{"formula": "monoclinic HfO2", "case": "indium–sulfur complex (In_Hf–S_O), charge +1, on the O site with 3 Hf at 2.04 to 2.14 Å, atom: O with 1 S at 1.71 Å, 2 Hf at 2.13 to 2.19 Å and 1 In at 2.47 Å, 1.7 Å from the defect", "xc": "PBEsol ΔSCF on r2SCAN geometries", "remark": "such values missed their lab check", "O 1s core-level shift relative to the same site in the perfect crystal [eV]": 1.89, "O 1s core-level binding energy shift relative to the average over O sites in the perfect crystal [eV]": 1.65}
{"formula": "amorphous mixed oxide of indium, gallium and zinc in the atomic proportions 1:3:2", "case": "O atom (neighbours Ga at 1.82 Å (which has 3 O), Ga at 1.91 Å (4 O), Zn at 1.96 Å (4 O); 2.69 Å from the defect) at an O vacancy with one H 2.2 Å away (charge -1; as H on metal; the missing O was bonded to 3 Ga; the metals nearest to the vacant site are Ga at 1.6 Å, Ga at 1.6 Å, Ga at 2.5 Å, Ga at 3.2 Å and Ga at 3.3 Å)", "xc": "LAK ΔSCF on r2SCAN geometries", "remark": "not checked against measurements; a learned potential made the glass; metals trap two of the electrons, and in HSE06 such forms are almost never as stable as charge +1; without the cell's charged background, about 0.2 eV higher per unit of positive charge", "O 1s XPS binding energy shift vs. the mean over O atoms in the defect-free film [eV]": -0.55}
{"formula": "bare h-La2O3(0001)", "case": "surface O atom (bonded to 3 La, and to C of the adsorbate; 0.5 Å above the adsorbate-free surface's top heavy atom) beside intact adsorbed acetic acid, coverage = 0.83/nm2", "xc": "HSE06 ΔSCF on r2SCAN+rVV10 geometries", "remark": "its lab check passed, but had no case like this; the substrate's O line converged slowly; at best metastable, as a reacted form is lower; a little less sure, as it converged slowly", "O 1s BE shift from the substrate signal [eV]": 2.14}
{"formula": "α-cristobalite SiO2(101) with OSiMe3 and OH coverages of 2.4 and 2.4 nm⁻²", "case": "O atom (in a molecule with no bond to the surface; bonded to C; accepting an H bond from O) of intact adsorbed EtCOOH, coverage = 0.61/nm2", "xc": "PBEsol ΔSCF on r2SCAN+rVV10 geometries", "remark": "not checked against measurements; one of several forms of this termination; at best metastable, as a reacted form is lower", "O 1s BE shift from gas-phase EtCO2H O bonded to C [eV]": -1.10}
{"formula": "hafnon (HfSiO4)", "case": "scandium substitutional on hafnium, charge -1, atom: O with 1 Si at 1.61 Å, 1 Sc at 2.13 Å and 1 Hf at 2.21 Å, 2.1 Å from the defect", "xc": "HSE06 ΔSCF on r2SCAN geometries", "remark": "such values missed their lab check", "ΔEB(O 1s) relative to the perfect crystal [eV]": -0.68}
{"formula": "Ga2O3 in the amorphous state", "case": "O atom (neighbours Ga at 1.78 Å (which has 4 O), Ga at 1.86 Å (4 O), Ga at 2.10 Å (5 O); 2.37 Å from the defect) at an O vacancy holding one H (charge +1; as H on metal; the missing O was bonded to 3 Ga; nearest metals Ga at 1.9 Å, Ga at 2.2 Å, Ga at 2.2 Å, Ga at 3.2 Å and Ga at 3.4 Å)", "xc": "r2SCAN ΔSCF", "remark": "not checked against measurements; a learned potential made the glass; without the cell's charged background, about 0.2 eV higher per unit of positive charge", "O 1s XPS binding energy shift vs. the mean over O atoms in the defect-free film [eV]": 0.24}
{"formula": "Si(100)-(2×1), with one NH2 and one H on each dimer, and every NH2 on the same side of the row", "case": "O atom (in CH2O2; bonded to H and C) of reacted HCOOH (inserted into a surface Si-Si bond), coverage 0.85 per nm²", "xc": "PBEsol ΔSCF on r2SCAN+rVV10 geometries", "remark": "not checked against measurements; other products may be lower", "O 1s core-level shift with respect to the O atom bound to H and C in gaseous HCOOH [eV]": -3.98}
{"formula": "monoclinic HfO2(010) sandwiched between TiN(001) electrodes with an excess of 7.5 O atoms/nm²", "case": "O atom (bonded to 3 Hf at 2.06 to 2.17 Å; 2.7 Å from the defect's centre; 4.7 Å into the monoclinic HfO2(010) from the electrode's outer plane) at Ti on Hf's site (2.9 Å into the monoclinic HfO2(010) from the electrode's outer plane) in a stack", "xc": "PBEsol ΔSCF on r2SCAN geometries", "remark": "atoms' shifts narrowly missed their lab check; one small model of the interface; the shift's zero is unsure by a few tenths of an eV", "O 1s binding energy shift referenced to the average in defect-free monoclinic HfO2(010) at 3–5.5 Å from the metal [eV]": -0.38, "initial-state contribution to the O 1s core-level shift relative to the average line 3 to 5.5 Å from the metal in defect-free monoclinic HfO2(010) [eV]": -0.30, "O 1s ΔBE, final-state part (ref. mean line 3–5.5 Å from the metal in defect-free m-HfO2(010)) [eV]": -0.08}
{"formula": "amorphous In-Ga-Zn oxide (In:Ga:Zn = 1:4:1)", "case": "O atom (of a hydroxyl; neighbours Ga at 1.94 Å (which has 5 O), In at 2.36 Å (6 O); H at 0.968 Å; 0.97 Å from the defect) at interstitial H (charge -1; as a hydroxyl; nearest metals Ga at 2.4 Å, Ga at 2.7 Å, In at 2.8 Å, In at 3.0 Å and Ga at 3.1 Å)", "xc": "LAK ΔSCF on r2SCAN geometries", "remark": "a learned potential made the glass; metals trap two of the electrons, and in HSE06 such forms are almost never as stable as charge +1; without the cell's charged background, about 0.2 eV higher per unit of positive charge", "O 1s XPS binding energy shift vs. the mean over O atoms in the defect-free film [eV]": 1.46}
{"formula": "orthorhombic Hf0.5Zr0.5O2(100) film on an amorphous SiO2 substrate", "case": "O atom (bonded to 2 Hf at 1.99 to 2.66 Å and 1 Zr at 2.02 Å; 2.9 Å from the defect's centre; 3.1 Å into the orthorhombic Hf0.5Zr0.5O2 from the interface) at an O vacancy (charge 0; 4.5 Å into the orthorhombic Hf0.5Zr0.5O2 from the interface) in a stack", "xc": "PBEsol ΔSCF on HSE06 geometries", "remark": "atoms' shifts narrowly missed their lab check; one small model of the interface; the alloy is an ordered stand-in", "O 1s core-level shift vs. the average line in pristine orthorhombic Hf0.5Zr0.5O2 [eV]": -0.72, "initial-state (ground-state) contribution to the O 1s CLS vs. the mean line in pristine orthorhombic Hf0.5Zr0.5O2 [eV]": -0.54, "final-state term of ΔEB(O 1s) relative to the mean EB inside defect-free orthorhombic Hf0.5Zr0.5O2 [eV]": -0.18}
{"formula": "amorphous In-Ga oxide (In:Ga = 2:1)", "case": "O atom (of a hydroxyl; neighbours In at 2.17 Å (which has 6 O), In at 2.20 Å (6 O), In at 2.27 Å (6 O); H at 0.974 Å; 0.97 Å from the defect) at an O vacancy holding two H (charge +2; as one H on metal and a hydroxyl; the missing O was bonded to 1 In and 2 Ga; nearest metals Ga at 2.0 Å, Ga at 2.1 Å, In at 2.4 Å, In at 3.0 Å and Ga at 3.7 Å)", "xc": "HSE06 ΔSCF on r2SCAN geometries", "remark": "a learned potential made the glass; without the cell's charged background, about 0.2 eV higher per unit of positive charge", "O 1s XPS binding energy shift vs. the mean over O atoms in the defect-free film [eV]": 2.29}
{"formula": "bare (110)-oriented molybdenum surface", "case": "O atom (in C11H10Co2O5; bonded to C, and to 3 Mo of the surface) of the adsorbed product of the step CCTBA → CO* + C11H10Co2O5* (CCTBA dissociates at its Co-C bond), coverage = 0.89/nm2", "xc": "RPBE ΔSCF on r2SCAN+rVV10 geometries", "remark": "not checked against measurements; the product may have lower forms", "ΔEB(O 1s) + Φ(adsorbate-free surface), relative to gaseous Co2(CO)6(HC≡CtBu), O bonded to C [eV]": -2.97}
{"formula": "amorphous gallium-zinc oxide (5:1 Ga:Zn)", "case": "O atom (neighbours Ga at 1.81 Å (which has 4 O), Ga at 1.90 Å (3 O), Zn at 1.96 Å (4 O); 3.1 Å from the defect) at an O vacancy (charge 0; the missing O was bonded to 3 Ga; nearest metals Ga at 1.5 Å, Ga at 1.5 Å, Ga at 2.4 Å, Ga at 2.9 Å and Ga at 3.3 Å)", "xc": "LAK ΔSCF on r2SCAN geometries", "remark": "not checked against measurements; a learned potential made the glass", "O 1s XPS binding energy shift vs. the mean over O atoms in the defect-free film [eV]": -0.48}
{"formula": "amorphous indium-gallium oxide (1:5 In:Ga)", "case": "O atom (neighbours Ga at 1.80 Å (which has 4 O), Ga at 1.84 Å (3 O); 3.26 Å from the defect) at an O vacancy holding one H (charge -1; as H on metal; the missing O was bonded to 1 In and 2 Ga; nearest metals Ga at 1.8 Å, In at 2.1 Å, Ga at 2.1 Å, Ga at 3.4 Å and Ga at 3.6 Å)", "xc": "HSE06 ΔSCF on r2SCAN geometries", "remark": "not checked against measurements; a learned potential made the glass; metals trap two of the electrons, and in HSE06 such forms are almost never as stable as charge +1; without the cell's charged background, about 0.2 eV higher per unit of positive charge", "O 1s XPS binding energy shift vs. the mean over O atoms in the defect-free film [eV]": -1.45}
{"formula": "bare (110)-oriented tungsten surface", "case": "O atom (bonded to C) of intact adsorbed tricarbonyl(1,3-cyclohexadiene)ruthenium, coverage = 0.88/nm2", "xc": "PBEsol ΔSCF on r2SCAN+rVV10 geometries", "remark": "not checked against measurements; partly dissociated, with a bond stretched by over 18%; a charge-transfer final state, so the main line may lie higher", "core-level O 1s binding-energy shift (relative to O bonded to C in gaseous Ru(chd)(CO)3, after adding the adsorbate-free surface's work function) [eV]": -1.73}
{"formula": "amorphous indium-zinc oxide (1:2 In:Zn)", "case": "O atom (neighbours Zn at 1.99 Å (which has 3 O), Zn at 2.01 Å (4 O), In at 2.14 Å (5 O), In at 2.19 Å (6 O); 3.48 Å from the defect) at an O vacancy (charge +2; the missing O was bonded to 2 In and 1 Zn; nearest metals In at 2.1 Å, Zn at 2.2 Å, In at 2.3 Å, Zn at 2.6 Å and Zn at 3.2 Å)", "xc": "LAK ΔSCF on r2SCAN geometries", "remark": "not checked against measurements; a learned potential made the glass; without the cell's charged background, about 0.2 eV higher per unit of positive charge", "O 1s XPS binding energy shift vs. the mean over O atoms in the defect-free film [eV]": 0.38}